Compound & System & Method & Remark & (+2/0) thermodynamic transition level below the conduction band edge [eV] & (+2/0) thermodynamic transition level above the valence band edge [eV] \\
\hline
self-trapped hole center in the peroxide configuration (q = +2) in a-InGaZnO₄ (quench rate 3 K ps⁻¹) & mean over sites at the top of the valence band & HISS & a learned potential made the glass; not checked against measurements, and a related check on crystals missed & 2.13 & 1.40 \\